First-principles data

Au on Si's site in 3C-SiC (F-43m) (3C polytype, charge +1, spin 1, about C1 symmetry, nucleus: Au with 4 C at 2.10 to 2.12 Å, part of the defect, 2.12 Å from the atom with the most spin) was studied in r²SCAN on HSE06 geometries (remark: transition-metal guests' couplings missed their lab check; the ground state is unsure; the orbital term is left out, and may be large), where its isotropic ¹⁹⁷Au hyperfine coupling a equals -71.8 MHz and its axial ¹⁹⁷Au hyperfine coupling b (A∥ = a + 2b) equals -9.86 MHz. an O vacancy in amorphous Ga-Zn oxide (Ga:Zn = 5:1) (174-atom sample no. 4) was studied in HSE06 + transition-state theory with r²SCAN prefactors (remark: a learned potential made the glass; not checked against measurements; corrected for the glass's own relaxation), where its activation energy of the defect's diffusivity (charge +2, 100 to 400 °C) equals 1.62 eV. The (Mg(Ga)–Mg(Ga)) defect complex in wurtzite GaN (P6₃mc) (most stable configuration of each charge state) was studied in HSEsol (remark: the pair may not be bound; not checked against measurements), where its lowest principal value of the elastic dipole (positive if it expands the crystal) (charge -2, Fermi level at the valence band top) equals 7.7 eV, its middle principal value of the elastic dipole (positive if it expands the crystal) (charge -2, Fermi level at the valence band top) equals 7.9 eV and its highest principal value of the elastic dipole (positive if it expands the crystal) (charge -2, Fermi level at the valence band top) equals 10.6 eV. Within r²SCAN on HSE06 geometries, N on O's site next to W on Hf's site in HfZrO4 (Pc) (polar orthorhombic phase, Hf and Zr in alternate (001) planes, charge -1, spin 1, on the O site with 2 Hf and 2 Zr at a mean 2.19 Å, about C1 symmetry, nucleus: O with 1 W at 2.06 Å, 1 Hf at 2.13 Å and 1 Zr at 2.14 Å, 2.06 Å from the atom with the most spin) is found to have a quadrupole coupling eQVzz/h of ¹⁷O of 2.62 MHz and a net spin on the atom (in its Voronoi cell) of 0.069 electrons. N on S's site in 2H-WS2 (P63/mmc) (2H polytype, at the measured lattice, charge 0, C3v symmetry, local vibrational mode: the 3rd highest of 3, mostly of atoms other than the defect's N, in a phonon gap) was studied in r²SCAN (remark: its lab check passed, but had no case like this), where its harmonic wavenumber equals 198 cm-1. the W(CH₃O)Br₄ + CH₃OH → W(CH₃O)₂Br₃ + HBr protolysis transition state in the gas phase (on the doublet potential energy surface) was studied in ωB97X-D3(BJ), where its W-Br distance (breaking bond) equals 2.79 Å, its W-Br Mayer bond order (breaking bond) equals 0.45, its H-O distance (breaking bond) equals 1.48 Å, its H-O Mayer bond order (breaking bond) equals 0.18, its W-O distance (forming bond) equals 1.94 Å and its W-O Mayer bond order (forming bond) equals 0.89. Within PBEsol ΔSCF on HSE06 geometries, an added C atom (bonded to 1 H at 1.12 Å and 3 Si at 1.92 to 1.95 Å; 4.1 Å into the Si from the interface) at C on Si's site with added H (charge -1; 3.8 Å into the Si from the interface) in a stack of Si(001)–SiO₂ interface (remark: atoms' shifts narrowly missed their lab check; one small model of the interface) is found to have a core-level C 1s binding energy (from the valence band maximum of Si, calibrated to one measured line) of 283.01 eV. N on O's site next to a vacancy of In in InGaZnO4 (P2/m) (Ga and Zn ordered in rows, charge +1, spin 1/2, on the In site with 6 O at a mean 2.19 Å and the O site with 1 Ga and 3 In at a mean 2.15 Å, about C1 symmetry) was studied in PBEsol on HSE06 geometries, where its net spin on all the Ga atoms equals 0.01 electrons, its net spin on all the In atoms equals 0.03 electrons, its net spin on all the N atoms equals 0.65 electrons, its net spin on all the O atoms equals 0.31 electrons and its net spin on all the Zn atoms equals 0.01 electrons.